When monoclinic RuCo₄ in C2/m is calculated with GGA-PBEsol, the net moment is 0.99 μB per atom.
When trigonal TiVCrN₃ in P-3m1 is calculated with LDA, the net moment is 0.28 μB per atom.
We ran B3LYP+D3(BJ)-ATM on GdScO3 in P-3m1 (2 + 2 superlattice) and found that its net moment is 1.40 μB per atom.
When hexagonal MoVSe₄ in P-6m2 is calculated with LDA (VWN), the net moment is 0.08 μB per atom.
We ran BLYP on tetragonal ordered Sr₀.₅Ca₀.₅CoO₂ in P4/mmm (1 + 1 superlattice) and found that its net moment is 0.52 μB per atom.
When monoclinic Co₂Ir₂NiCu₃ in P2 (1 + 1 superlattice) is calculated with r²SCAN, the net moment is 0.71 μB per atom.
We ran LDA on orthorhombic FeMnPdNi in Pmmm and found that its net moment is 1.60 μB per atom.
We ran GGA-PBEsol on Mn2CuCoSn2 in P-6m2 and found that its net moment is 1.17 μB per atom.
When monoclinic PdIrCo₄Pt₂ in P2/c (2 + 2 superlattice) is calculated with GGA-PBE, the net moment is 1.07 μB per atom.
When an ultrathin sheet of VS₂ (vanadium disulfide) (two layers, parallel, S over V) is calculated with GGA-PBEsol, the net moment is 0.19 μB per atom.
We ran LDA on TiVO4 in P-421m (2 + 2 superlattice) and found that its net moment is 0.17 μB per atom.
We ran r²SCAN+D3(BJ) on a sheet of CoO2 (two layers, parallel, O over a deeper O) and found that its net moment is 0.33 μB per atom.
When orthorhombic RuFe₂ in Fmmm is calculated with revTPSS, the net moment is 1.95 μB per atom.
When LaGdGe2Sn2 in Pmm2 (2 + 2 superlattice) is calculated with GGA-PBE, the net moment is 1.16 μB per atom.
We ran PBE+D3(BJ) on an ultrathin sheet of NiClBr (two layers, parallel, Cl over Ni) (remark: doubtful) and found that its net moment is 0.00 μB per atom.
We ran GGA-PBEsol on Li2VS2 in Fmm2 and found that its net moment is 0.37 μB per atom.
We ran WC on hexagonal SrMnO₃ (strontium manganite) in P6₃/mmc and found that its net moment is 0.60 μB per atom.
When monoclinic FeCoSb₂PS in Pm (1 + 1 superlattice) is calculated with LDA, the net moment is 0.12 μB per atom.
We ran GGA-PBEsol on hexagonal Ni₂MnFe in P-6m2 (2 + 2 superlattice) and found that its net moment is 0.69 μB per atom.
When V3Mn3Pb2 in P-6m2 is calculated with GGA-PBEsol, the net moment is 0.31 μB per atom.
When VSnSe4 in P-3m1 is calculated with LDA, the net moment is 0.18 μB per atom.
We ran r²SCAN on hexagonal InMnO₃ in P6₃/mmc (remark: not the ground state) and found that its net moment is 0.80 μB per atom.
We ran GGA-PBEsol on monoclinic PdCo₄ in C2/m and found that its net moment is 1.41 μB per atom.
When monoclinic Co₂NiCu in P2/m is calculated with LDA, the net moment is 0.90 μB per atom.